Calculated properties

r²SCAN+rVV10 gives a short-circuited Cr(001)/PbZr₀.₅Ti₀.₅O₃(001)/Cr(001) capacitor with a tetragonal P4mm film (16 cation planes thick, ending in (Zr,Ti)O2 below and PbO above, ordered alloy, bcc Cr strained to fit the film, abrupt single-domain model, polarized away from the top interface, planes counted from the interface that the polarization points away from) (remark: not checked against measurements) a DOS(E_F) of cation plane 7 of 0.0013 per eV per cation, a DOS(E_F) of cation plane 8 of 0.017 per eV per cation, a DOS(E_F) of cation plane 9 of 0.0011 per eV per cation, a DOS(E_F) of cation plane 10 of 0.033 per eV per cation, a DOS(E_F) of cation plane 11 of 0.0017 per eV per cation and a DOS(E_F) of cation plane 12 of 0.053 per eV per cation.